Computed values

PBEsol run on SrCu2SiS3Se [P1] finished: calculated energy gap = 1.55 eV